Within DFT (PBEsol), orthorhombic Ca$_{2}$CuAu (space group Cmmm, orthorhombic) is found to have a Debye characteristic temperature from elastic data of 226.4 K. tetragonal TiPt$_{2}$Al (space group P4/mmm, tetragonal) was studied in r2SCAN+SOC (remark: doubtful: it includes the strain energy of another functional's geometry), where its formation energy per atom equals -1.0 eV/atom. Within BEEF-vdW, triclinic YGaI$_{2}$Cl$_{2}$ (space group P$\bar{1}$, triclinic) (remark: doubtful) is found to have a CBM effective mass of 1.40 m_e. Within HLE17, monoclinic MoNbAs$_{3}$ (space group C2/m, monoclinic) is found to have an electronic density of states near the Fermi level (within about 0.4 eV) of 0.523 states/eV per atom. Within MEAM (force field), tetragonal Zr$_{5}$Ag (space group P4/mmm, tetragonal) is found to have a G$_{VRH}$ of 38.50 GPa, a Young's modulus E in the Hill approximation of 102.1 GPa, a C$_{11}$ of 146.8 GPa, a C$_{12}$ of 61.56 GPa, a C$_{13}$ of 86.22 GPa and a C$_{33}$ of 122.0 GPa. the rhombohedral InAu$_{2}$Sb(11$\bar{2}$0) surface (space group R$\bar{3}$m, rhombohedral) (10.4 Å thick layer) was studied in DFT (PBEsol) (remark: doubtful: the cell's symmetry or starting geometry may have kept it from a lower structure), where its surface formation energy equals 0.7 J m-2. Al-site Ag (Ag$_{Al}$) in cubic Fe$_{3}$Al (space group Fm$\bar{3}$m, cubic) (25% Ag doping) was studied in DFT (r2SCAN), where its electronic density of states near the Fermi level (within about 0.4 eV) equals 0.717 states/eV per atom, its spin polarization near the Fermi level equals -57.78 %, its M$_{tot}$ per cell equals 31.46 μ_B and its largest local spin magnetic moment μ$_{spin}$ equals 2.809 μ_B. Within optB86b-vdW, a neutral Li-on-Hg antisite defect (Li$_{Hg}$) in tetragonal Li$_{2}$HgBr$_{4}$ (space group I$\bar{4}$2m, tetragonal) (supercell of 35 atoms) is found to have a M$_{tot}$ per cell of 0.997 μ_B and a largest local spin magnetic moment μ$_{spin}$ of 0.116 μ_B. Within r2SCAN+D4, the point defect S_Cl in cesium silver indium chloride (space group I4/mmm, tetragonal) (on 1 of 18 sublattice sites) is found to have a substitutional energy of 2.9 eV. tetragonal MoRh$_{4}$ (space group I4/m, tetragonal) was studied in rev-vdW-DF2, where its electronic density of states near the Fermi level (within about 0.2 eV) equals 1.154 states/eV per atom. Within DFT (r2SCAN), tetragonal FePd$_{6}$Hg (space group P4/mmm, tetragonal) is found to have a computed energy band gap of 0.0 eV. The neutral S vacancy (V$_{S}$) in hexagonal KCuS (space group P6$_{3}$/mmc, hexagonal) (supercell of 24 atoms) was studied in HISS, where its computed largest E$_{g}$ near the Fermi energy equals 2.191 eV and its computed energy gap between occupied and unoccupied states equals 2.191 eV. Within hybrid DFT (HSE06), Te-site Br (Br$_{Te}$) in Th3P4-type La$_{3}$Te$_{4}$ (on 1 of 16 sublattice sites) is found to have a substitutional energy of 0.2 eV. Within r2SCAN+D3(BJ)-ATM, a neutral N vacancy (site 6 of 8) in ZnN6 (space group C2) (42-atom cell, Zn-rich) (remark: doubtful: it includes the strain energy of another functional's geometry) is found to have a formation energy of 0.5 eV. Al6P2As3Sb (space group P3m1) was studied in hybrid DFT (HSE06), where its computed largest E$_{g}$ near the Fermi energy equals 1.125 eV and its computed energy gap between occupied and unoccupied states equals 1.125 eV. tetragonal Cs$_{2}$SCl$_{4}$Br$_{2}$ (space group I4/mmm, tetragonal) was studied in hybrid DFT (HSE06), where its formation energy per atom equals -1.0 eV/atom.